Computed values

Compound & Space group & Method & Calculated smallest direct gap [eV] \\
\hline
Cs₂PbGe & P4̄2c & HSE06 & 1.30 \\